Calculated properties

fourfold vacancy beside La in polar HfO2 at Δμ(O) = −4.5 eV / VASP (PBEsol, Makov-Payne) / energy depth of the first captured electron: 1.50 eV / optical trap depth E_opt for the first electron: 2.65 eV / effective correlation energy U: 0.301 eV